Calculated properties

compound	symmetry	system	method	remark	result
OH-terminated amorphous SiO2 (4.1 OH nm⁻²)	-	reaction [C2H3O2]* + MoOF4 → F* + [C2H3O2]MoOF3 at a full inhibitor layer of acetic acid (bound by AcOH + OH* → C2H3O2* + H2O; 3.4 per nm²), less one molecule per cell,, 1.45 nm² periodic slab, gas held at 10 Pa	transition-state theory on r²SCAN+rVV10	not checked against measurements; from a constrained structure, not a true saddle; one patch of a glass that a learned potential made; the slab has a lower form; with estimated vibrations	Arrhenius parameter E_a for the rate constant from the adsorbed state at 400 °C 0.61 eV; log10(A / s⁻¹) for the reaction from the adsorbed state at 400 °C 13.2; common logarithm of the forward reaction rate coefficient (per second, from the adsorbed state) at 400 °C 8.7; log10 of the reverse rate constant in s⁻¹ at 400 °C 8.3; decadic logarithm of the reaction probability per incident molecule at 400 °C -1.1
an α-In2Se3-type monolayer of In2Se3	-	in a form with sixfold metals and the middle anion moved towards a lower metal, on its own relaxed lattice	PBEsol	not checked against measurements	energy measured from that of the polar configuration -23.36 meV per 5-atom cell
C2H4 adsorbed on Ir(111) already carrying 3.9 CO adsorbates per square nanometre	-	A = 1.03 nm²	rev-vdW-DF2	-	d(C_ads–Ir_surf), shortest 2.16 Å; internal C-H bond length of the adsorbate 1.10 Å; r(C–C) within the adsorbate 1.49 Å
amorphous indium gallium zinc oxide with an atomic ratio of In:Ga:Zn = 2:1:3	-	Ga atom (with a share of the trapped electrons; neighbours O at 1.89, 1.93 and 1.96 Å; nearest metal In at 2.83 Å; 1.55 Å from the defect) at an O vacancy (charge 0; the missing O was bonded to 1 In, 2 Ga and 1 Zn; nearest metals Ga at 1.5 Å, In at 1.9 Å, Zn at 2.0 Å, Ga at 2.4 Å and In at 3.2 Å)	LAK ΔSCF on r²SCAN geometries	not checked against measurements; a learned potential made the glass	gallium 2p core-level binding energy minus its mean value in the film without defects -0.52 eV
V_O–2H complex near the interface of a-Al2O3 on a-InGaZn4O7	-	2.2 Å deep in a-InGaZn4O7, measured from interface 1	HSE06	one site in one model; not checked against measurements	binding energy relative to 2 separated H interstitials 6.9 Å deep in amorphous InGaZn4O7 (positive for binding), with the Fermi level at the a-InGaZn4O7 CBM -0.95 eV
AlHCl2 adsorbate on Ru(0001)	-	-	r²SCAN+rVV10//rev-vdW-DF2	the same calculation in rev-vdW-DF2 missed its lab check	binding energy to the surface (negative if bound) -3.36 eV; formation energy, ΔE_form, using solid Al, HCl gas and H2 gas as references -5.03 eV
clean (110) facet of W	-	HfCl4 adsorbed on a full inhibitor layer of diethyl disulfide (bound by Et2S2 → 2 C2H5S*; 2.7 per nm²), 1.48 nm² periodic slab, gas held at 10 Pa	transition-state theory on optB88-vdW//r²SCAN+rVV10	not checked against measurements; with estimated vibrations	log10 θ_eq of the intact molecule at 250 °C, neglecting reactions -7.5
the product complex of the gas-phase ligand exchange SiHCl3 + AlH(CH3)2 → SiH2Cl2 + Al(CH3)2Cl	-	singlet	PW6B95-D3(BJ)//ωB97X-D3(BJ)	not checked against measurements	enthalpy minus the summed enthalpies of the isolated reactants, all at 298 K -112.8 kJ/mol
HfO2	Pca21	Si on Hf's site next to interstitial H, charge -1, C1 symmetry	RPBE at r²SCAN's lattice	-	bond length r(Si–H) in the defect centre 1.403 Å
amorphous indium gallium zinc oxide with an atomic ratio of In:Ga:Zn = 1:2:1	-	O atom (bonded to 2 In and 1 Ga; 3.62 Å from the defect) at an O vacancy holding one H (charge +1; as H on metal; the missing O was bonded to 2 In and 1 Ga; nearest metals In at 2.0 Å, In at 2.1 Å, Ga at 3.0 Å, In at 3.3 Å and Zn at 3.3 Å)	LAK on r²SCAN geometries	such values missed their lab check; a learned potential made the glass	NQCC C_Q for ¹⁷O 4.43 MHz
tetragonal (P42/nmc) HfO2 with Ca on 6.25% of the cation sites and Mo on 6.25% of the cation sites	-	stress-free, one quasi-random Hf28Ca2Mo2O64 cell	HSE06 on r²SCAN+rVV10 geometries	not checked against measurements; the tetragonal cell is distorted, and is tetragonal only on average	calculated energy band gap (counting any defect levels) 3.5 eV
N4Si3	-	N PKA, one simulation in a 182-atom β-Si3N4 cell at 0 K, 56.3 eV transferred to an atom outside the threefold axes with 3 bonds to Si, momentum directed along [-0.03 -0.1 0.13 1], 60° from the direction of a bonded neighbour, Si atom at forward distance 3.4 Å and lateral offset 0.3 Å	r2SCAN	not checked against measurements	E_stored (relaxed defect configuration) 10.77 eV